Computed values

| crystal | space group | method | result |
|---|---|---|---|
| C<sub>15</sub>H<sub>11</sub>ClO<sub>2</sub> | P-1 | r²SCAN+rVV10 | number of electrons in occupied 2p states per C atom 2.8; centre of gravity of the occupied C 2p states with respect to the top of the valence band -4.84 eV; number of electrons in occupied 1s states per H atom 0.7; centre of gravity of the occupied H 1s states with respect to the top of the valence band -5.66 eV; number of electrons in occupied 2p states per O atom 4.5; centre of gravity of the occupied O 2p states with respect to the top of the valence band -3.21 eV |
| RbCaPbF<sub>7</sub> | Cmcm | r2SCAN | number of electrons in occupied 2p states per F atom 5.6; centre of gravity of the occupied F 2p states with respect to the top of the valence band -1.35 eV |
| Y<sub>2</sub>NiB<sub>10</sub> | Pbam | r2SCAN | number of electrons in occupied 4d states per Y atom 1.7; occupied Y 4d band centre relative to E<sub>F</sub> -4.22 eV; number of electrons in occupied 3d states per Ni atom 8.6; occupied Ni 3d band centre relative to E<sub>F</sub> -3.12 eV; number of electrons in occupied 2p states per B atom 2.5; occupied B 2p band centre relative to E<sub>F</sub> -5.26 eV |
| Fe<sub>2</sub>ScCl<sub>8</sub> | Cm | r²SCAN+U+rVV10 | number of electrons in occupied 3d states per Fe atom 6.0; centre of gravity of the occupied Fe 3d states with respect to the top of the valence band -5.01 eV; number of electrons in occupied 3d states per Sc atom 1.5; number of electrons in occupied 3p states per Cl atom 5.5; centre of gravity of the occupied Cl 3p states with respect to the top of the valence band -2.81 eV |